Calculated properties

Formula & Space group & Case & Method & Remark & Result & measured \\
\hline
CdZnSeTe & R3m, rhombohedral & (10-10) biaxial strain, ε = -2.4% & DFT-r2SCAN & - & average volume per atom 28.0 A^3/atom & - \\
ordered In1.5Ga0.5O3 & R3, rhombohedral & (0001) biaxial strain, ε = +1.5% & DFT-PBEsol & - & unit-cell edge length a 5.460 angstrom; cell length c 13.99 angstrom; ρ 7.037 g cm⁻³; ⟨dNN⟩ 2.061 angstrom; minimum first-shell distance around O 1.987 angstrom; distance from O to its farthest first-shell neighbor 2.284 angstrom & - \\
lithium strontium gallium phosphide (LiSrGaP2) & I-4m2, tetragonal & - & DFT-PBEsol & - & average volume per atom 19.2 A^3/atom & - \\
Na2H6SnO6 & - & sheet & HSE06@PBE & - & E_vac − E_CBM 1.70 eV & - \\
ordered WS1.25Se0.75 & Pm, monoclinic & Pm configuration, 18% heteroatomic pairs & r2SCAN0 & - & theoretical lowest direct bandgap 2.503 eV & - \\
ruthenium vanadium niobium oxide (RuV2NbO8) & Cm, monoclinic & - & PET-OMat-S (machine-learned potential) & without LO-TO splitting & top zone-centre optical mode 882 cm^-1 & - \\
Ir-Al-Cu compound IrAl5Cu & P-6m2, hexagonal & (0001) biaxial strain, ε = +4.5% & DFT-PBE & - & unit-cell edge length a 3.007 angstrom; cell length c 28.60 angstrom; ρ 5.793 g cm⁻³; ⟨dNN⟩ 2.629 angstrom; minimum first-shell distance around Al 2.567 angstrom; distance from Al to its farthest first-shell neighbor 3.007 angstrom & - \\
GeBiSbTe4 & C2/m, monoclinic & (001) biaxial strain, ε = +2% & DFT-PBE & - & distance from Bi to its farthest first-shell neighbor 3.430 angstrom; strain perpendicular to the (001) plane -1.549 % & - \\
WN & P63/mmc & +1.5% biaxial strain in the (0001) plane & DFT-PBEsol & - & unit-cell edge length a 2.878 angstrom; cell length c 11.41 angstrom; ρ 16.05 g cm⁻³; ⟨dNN⟩ 2.172 angstrom; minimum first-shell distance around W 2.155 angstrom; distance from W to its farthest first-shell neighbor 2.226 angstrom & unstrained WN (hexagonal, P-6m2): density 15940 kg/m³ \\
ZnAl2O4 spinel & Fd-3m, cubic & (001) biaxial strain, ε = -2.4% & PBE+D3(BJ) & - & theoretical lowest direct bandgap 3.995 eV & - \\
manganese vanadium oxide (MnVO4) & Cmmm, orthorhombic & (001) biaxial strain, ε = +2% & PET-OMat-S (machine-learned potential) & - & average volume per atom 10.3 A^3/atom & - \\
lithium tantalum niobium oxide (Li2TaNbO6) & R-3, rhombohedral & (0001) in-plane biaxial strain of +1.6%, no out-of-plane cell relaxation & DFT-PBEsol & - & CBM effective mass 0.60 m₀ & - \\
zinc telluride (ZnTe) & Cmcm, orthorhombic & - & WC & - & theoretical E_gap 0.00 eV & ZnTe (F-43m): band gap 2.2 eV (approximate) \\
MoSeTe & - & atomically thin sheet, biaxially strained in plane by +1.5% & DFT (LDA) & without LO-TO splitting & top zone-centre optical mode 327 cm^-1 & - \\
In2NP & P3m1 & - & MACE-MPA-0 (machine-learned potential) & - & G_Hill 28.81 GPa; VRH-averaged elastic modulus E 77.42 GPa; elastic stiffness coefficient c11 126.9 GPa; elastic stiffness coefficient c12 62.25 GPa; elastic stiffness coefficient c13 53.81 GPa; elastic stiffness coefficient c33 149.6 GPa & - \\
RbLiTa2O6 & R3m & - & HSE06@PBE & - & theoretical E_gap 4.38 eV & - \\
vanadium niobium oxide (VNbO4) & Cmmm, orthorhombic & - & DFT-PBEsol & - & unit-cell edge length a 6.569 angstrom; b-axis lattice constant 6.661 angstrom; cell length c 2.954 angstrom; ρ 5.341 g cm⁻³; ⟨dNN⟩ 1.972 angstrom; minimum first-shell distance around Nb 1.993 angstrom & - \\
Ho-Mn-Ga compound Ho3Mn4Ga4 & I-43m, cubic & - & DFT-PBE & - & unit-cell edge length a 7.497 angstrom & - \\
Mn-V-Bi compound MnVBi2 & P-3m1, trigonal & - & SevenNet-0 (machine-learned potential) & - & average volume per atom 23.0 A^3/atom & - \\
GdYN2 & P-6m2 & at 10 GPa & DFT-PBEsol & - & average volume per atom 16.0 A^3/atom & - \\
Y4Ga3BN8 & Pm & - & HSE06@PBE & - & theoretical E_gap 1.47 eV & - \\
La2Zr2O7 pyrochlore & - & uniaxially strained by -3% along [110] & DFT-PBEsol & - & energy relative to the unstrained structure 9.734 meV atom⁻¹; uniaxial normal stress (compression negative) -7.258 GPa & - \\
SbI3Cl8 & P-1, triclinic & uniaxially strained by -0.5% along [100] & PBE+D3(BJ) & without LO-TO splitting & top zone-centre optical mode 342 cm^-1 & - \\
barium tin niobium oxide (BaSnNb2O6) & P4/mmm, tetragonal & 10 GPa & DFT-r2SCAN & - & DOS within ~0.2 eV of EF 0.293 states/eV per atom & - \\